DFT results

Crystal; Space group; System; Functional; Remark; Result
sinoite (disilicon dinitride oxide); -; nearest-neighbor O(N)–N(O) pair, charge -2, atom: Si with 3 N at 1.80 to 1.81 Å, 1 O at 2.27 Å and 1 Si at 2.39 Å, 1.3 Å from the defect; HSE06 ΔSCF on r²SCAN geometries; "such values missed their lab check; the frozen core may make Si's shifts 10 to 20% too large"; Si 2p binding energy shift with respect to the pristine bulk -2.19 eV
model 2 of the SiO2/Si(001) interface; -; "Si atom (bonded to 2 O at 1.64 to 1.65 Å and 2 Si at 2.39 to 2.41 Å; 1.6 Å from the defect's centre; 1.4 Å into the Si from the interface) at a regular Si-Si bond with added H (charge -1; 1.6 Å into the Si from the interface) in a stack"; r²SCAN ΔSCF on HSE06 geometries; "atoms' shifts narrowly missed their lab check; one small model of the interface; the frozen core made Si's shifts 12% too large in test molecules"; Si 2p core-level shift relative to the same atom in the defect-free structure -1.03 eV
beta-Si3N4; P63/m; Y on Si's site, charge -1, atom: Si with 4 N at 1.65 to 1.74 Å, 3.2 Å from the defect; HSE06 ΔSCF on r²SCAN geometries; "such values missed their lab check; the frozen core may make Si's shifts 10 to 20% too large"; Si 2p binding energy shift with respect to the pristine bulk -0.91 eV
c-elemental silicon; -; nearest-neighbor Se(Si)–Al(Si) pair, charge +1, atom: Si with 3 Si at 2.35 to 2.36 Å and 1 Se at 2.48 Å, 2.5 Å from the defect; PBEsol ΔSCF on r²SCAN geometries; "such values missed their lab check; one k-point can split like atoms by about 0.3 eV; the frozen core may make Si's shifts 10 to 20% too large; less sure, as charge may have moved towards the hole"; Si 2p binding energy shift with respect to the pristine bulk 1.04 eV
α-quartz SiO2; P3221; Ge on Si's site next to interstitial H, charge +1, atom: Si with 4 O at 1.58 to 1.73 Å, 2.3 Å from the defect; PBEsol ΔSCF on r²SCAN geometries; "such values missed their lab check; the frozen core may make Si's shifts 10 to 20% too large"; Si 2p binding energy shift with respect to the pristine bulk 1.55 eV
non-crystalline Al2O3 layer over a non-crystalline SiO2 underlayer; -; "Si atom (bonded to 1 H at 1.47 Å and 3 O at 1.59 to 1.69 Å; bonded to the added H; 0.1 Å into the amorphous Al2O3 from the interface) at an O vacancy with added H (charge +1; 0.3 Å into the amorphous Al2O3 from the interface) in a stack"; PBEsol ΔSCF on HSE06 geometries; "atoms' shifts narrowly missed their lab check; one small model of the interface; includes a wider rearrangement of the stack; the frozen core made Si's shifts 12% too large in test molecules"; "Si 2p core-level shift relative to the same atom in the defect-free structure 0.59 eV; Si 2p ΔBE, initial-state part (with defect minus without, same atom) 0.67 eV; contribution of final-state screening to the silicon 2p XPS shift compared with the same atom without the defect -0.08 eV"
SiO2/4H-SiC(11-20); -; "Si atom (bonded to 1 F at 1.60 Å and 3 C at 1.83 to 1.86 Å; bonded to the added F; 0.9 Å into the 4H-SiC from the interface) at a Si dangling bond (backed by three C) with added F (charge 0; 0.2 Å into the 4H-SiC from the interface) in a stack"; HSE06 ΔSCF; "atoms' shifts narrowly missed their lab check; one small model of the interface; the frozen core made Si's shifts 12% too large in test molecules"; Si 2p core-level shift (CLS) referenced to the average binding energy inside the 4H-SiC with the defect absent 0.74 eV
Si4O5N2-covered Si(001); -; "Si atom (bonded to 1 O at 1.67 Å, 1 H at 1.73 Å, 1 N at 1.75 Å and 2 Si at 2.36 to 2.41 Å; bonded to the added H; 0.8 Å into the Si from the interface) at interstitial H (charge -1; 1.9 Å into the Si from the interface) in a stack"; r²SCAN ΔSCF on HSE06 geometries; "atoms' shifts narrowly missed their lab check; one small model of the interface; the frozen core made Si's shifts 12% too large in test molecules"; Si 2p core-level shift relative to the same atom in the defect-free structure -0.93 eV
monoclinic indium gallium zinc oxide; No. 10; nearest-neighbor Zn(Ga)–Si(Ga) pair, Ga and Zn ordered in rows, charge 0, atom: Si with 4 O at 1.64 to 1.68 Å, part of the defect; HSE06 ΔSCF on r²SCAN geometries; "such values missed their lab check; the frozen core may make Si's shifts 10 to 20% too large"; ΔEB(Si 2p) relative to Si_Ga (q = +1) -0.51 eV
Si0.75Ge0.25(001)/SiO2 heterostructure with the Si0.75Ge0.25 epitaxially strained to Si; -; "Si atom (bonded to 1 O at 1.64 Å and 3 Si at 2.31 to 2.34 Å; 2.4 Å into the Si0.75Ge0.25 from the interface) in a stack"; HSE06 ΔSCF; "atoms' shifts narrowly missed their lab check; one small model of the interface; the alloy is an ordered stand-in; the frozen core made Si's shifts 12% too large in test molecules"; silicon 2p binding energy minus its average over the interior of the Si0.75Ge0.25 0.48 eV
amorphous ZrO2 on amorphous SiO2; -; "Si atom (bonded to 4 O at 1.57 to 1.62 Å; 5.8 Å into the amorphous SiO2 from the interface) in a stack"; PBEsol ΔSCF on HSE06 geometries; "atoms' shifts narrowly missed their lab check; one small model of the interface; the frozen core made Si's shifts 12% too large in test molecules"; "Si 2p chemical shift from the average binding energy in the bulk-like region of the amorphous SiO2 -0.18 eV; initial-state Si 2p core-level shift with respect to the average line position inside the a-SiO2 -0.20 eV; electronic relaxation contribution to the Si 2p BE shift from the average over interior silicon atoms of the amorphous SiO2 0.02 eV"
4H-SiC; P63mc; interstitial Cu, 4H polytype, charge +1, atom: Si with 4 C at 1.85 to 1.99 Å and 1 Cu at 2.30 Å, 2.3 Å from the defect; PBEsol ΔSCF on r²SCAN geometries; "such values missed their lab check; the frozen core may make Si's shifts 10 to 20% too large"; "Si 2p binding energy shift with respect to the corresponding site in the pristine bulk 0.67 eV; Si 2p binding energy minus its site-averaged value in the defect-free lattice 0.65 eV"